Calculated properties

formula; symmetry; theory; mean atomic volume [Å^3/atom]
Al2 Cu4 Y3; No. 12; DFT-r2SCAN; 19.0
Ba1 Cl10 Eu2 Sr2; No. 139; r2SCAN+rVV10; 28.6
Au6 In1 Mn1; No. 12; DFT-r2SCAN; 17.7
Br1 Gd1 H1 I1; No. 186; r2SCAN+rVV10; 24.8